Simulation summary

Ag2Au [Immm], (012) surface | r²SCAN | electron work function: 4.44 eV
GaHf2NbO8 [I-42m] | GGA-PBEsol | ρ_calc: 8.55 g/cm3 | energy relative to competing phases: 56 meV per atom
InAl7N8 [Cm] | r2SCANh | V/N: 10.9 A^3/atom
cesium cadmium antimonide (CsCdSb) [P4/nmm], (0 0 1) surface plane | r²SCAN | electron work function: 1.57 eV